| Formula | Space group | Case | Method | Formation energy per atom [eV atom⁻¹] | experiment |
|---|---|---|---|---|---|
| ε-FeSi | P213 | no spin | r2SCAN | -0.27 | FeSi (P213): formation enthalpy -76.9 kJ/mol, or -0.399 eV/atom (298 K) |